Calculations on corundum-type indium sesquioxide with r2SCAN+rVV10 yield a theoretical density of 7.30 g/cm3 and a cohesive energy Ec of 4.66 eV/atom. Experimentally, it has a density of 7.3115 g/cm³ (α, corundum). Experimentally, In2O3 (cubic, Ia-3) has a cohesive energy of 4.4626 eV per atom (0 K). Calculations on UOs₃B (Pm3̄m, cubic) with DFT (PBEsol) yield a theoretical density of 18.88 g/cm3, an energy relative to the most stable decomposition products of 175 meV atom⁻¹ and a total density of states (TDOS) at EF of 1.27 per eV per atom. Calculations on ZnMn₄O₅ (I4̄, tetragonal) with r2SCAN+U yield a theoretical density of 4.68 g/cm3 and an energy relative to the most stable decomposition products of 14 meV atom⁻¹. With r2SCAN meta-GGA, we obtain for Sr₂B (Cmcm, orthorhombic) a theoretical density of 2.60 g/cm3, a cohesive energy Ec of 3.31 eV/atom and a total density of states (TDOS) at EF of 0.70 per eV per atom. Calculations on WCuSi (P4/nmm, tetragonal) with r2SCAN meta-GGA yield a theoretical density of 11.46 g/cm3, an energy relative to the most stable decomposition products of 53 meV atom⁻¹, a cohesive energy Ec of 5.61 eV/atom and a total density of states (TDOS) at EF of 0.25 per eV per atom. Calculations on MnFeB (Cmcm, orthorhombic) with r2SCAN meta-GGA yield a theoretical density of 6.88 g/cm3, an energy relative to the most stable decomposition products of 53 meV atom⁻¹, a cohesive energy Ec of 4.95 eV/atom and a total density of states (TDOS) at EF of 0.23 per eV per atom. Calculations on Sr2YBiSe5 (P-1) with r2SCAN meta-GGA yield a theoretical density of 5.08 g/cm3, an energy relative to the most stable decomposition products of 21 meV atom⁻¹ and a cohesive energy Ec of 4.29 eV/atom. Calculations on Sc2RhO5 (C2/m) with r2SCAN meta-GGA yield a theoretical density of 4.40 g/cm3, an energy relative to the most stable decomposition products of 180 meV atom⁻¹, a cohesive energy Ec of 6.05 eV/atom and a total density of states (TDOS) at EF of 0.12 per eV per atom. With r2SCAN meta-GGA, we obtain for ZnVN2 (I-42d) a theoretical density of 5.25 g/cm3, an energy relative to the most stable decomposition products of 99 meV atom⁻¹, a cohesive energy Ec of 4.62 eV/atom and a total density of states (TDOS) at EF of 0.26 per eV per atom. With r2SCAN+rVV10, we obtain for SnGeSiS₆ (P2₁/c, monoclinic) a theoretical density of 3.25 g/cm3, an energy relative to the most stable decomposition products of 15 meV atom⁻¹ and a cohesive energy Ec of 3.97 eV/atom. With r2SCAN+rVV10, we obtain for ZrRuF₈ (C2/m, monoclinic) a theoretical density of 4.39 g/cm3, an energy relative to the most stable decomposition products of 60 meV atom⁻¹ and a cohesive energy Ec of 4.93 eV/atom. Calculations on LiAg₂F₆ (C2/c, monoclinic) with r2SCAN meta-GGA yield a theoretical density of 4.85 g/cm3, an energy relative to the most stable decomposition products of 45 meV atom⁻¹ and a cohesive energy Ec of 3.06 eV/atom. With r2SCAN meta-GGA, we obtain for Ba₃Sb₂P₄ (Cc, monoclinic) a theoretical density of 4.62 g/cm3, an energy relative to the most stable decomposition products of 64 meV atom⁻¹ and a cohesive energy Ec of 3.66 eV/atom. Calculations on HfZrSe₂S₂ (P2/m, monoclinic) with r2SCAN+rVV10 yield a theoretical density of 5.66 g/cm3, an energy relative to the most stable decomposition products of 12 meV atom⁻¹ and a cohesive energy Ec of 5.71 eV/atom. With r2SCAN meta-GGA, we obtain for Y2Sc3Ni3 (Cmcm) a theoretical density of 4.97 g/cm3, an energy relative to the most stable decomposition products of 56 meV atom⁻¹, a cohesive energy Ec of 4.58 eV/atom and a total density of states (TDOS) at EF of 0.97 per eV per atom. Calculations on YAgTa₂Te₆ (P1̄, triclinic) with r2SCAN+rVV10 yield a theoretical density of 7.88 g/cm3, an energy relative to the most stable decomposition products of 62 meV atom⁻¹, a cohesive energy Ec of 4.55 eV/atom and a total density of states (TDOS) at EF of 0.31 per eV per atom.